AM05 predicts that the (1 0 0) In1 Ni5 surface (Cmmm, no. 65) (7.3 Å film) has a calculated VBM–CBM gap of 0.00 eV.

HISS predicts that C2N2H5Cl (Cmc21) has a calculated VBM–CBM gap of 7.40 eV.

HSE06 predicts that the (10-10) Pd2 Te3 surface (P-3m1, no. 164) (10.6 Å film) has a calculated VBM–CBM gap of 0.00 eV.

rVV10 gives a two-dimensional crystal of H1 Rh1 S2 (Pmn21, no. 31) (3 layers) a calculated VBM–CBM gap of 0.39 eV.

HISS predicts that the (0 0 1) Al2 O7 V2 surface (C2/c, no. 15) (4.8 Å film) has a calculated VBM–CBM gap of 4.37 eV.

GW (G₀W₀@PBEsol) predicts that LaTl5S4 (C2/m) has a calculated VBM–CBM gap of 1.25 eV.

r2SCAN predicts that the (1 1 0) Al1 Ir1 Mn1 Nb1 surface (F-43m, no. 216) (4.3 Å film) (remark: doubtful: so small a gap may close between the k-points) has a calculated VBM–CBM gap of 0.05 eV.

HSE06 predicts that the (1 1 0) C1 Nb6 P2 surface (C2/m, no. 12) (9.5 Å film) has a calculated VBM–CBM gap of 0.00 eV.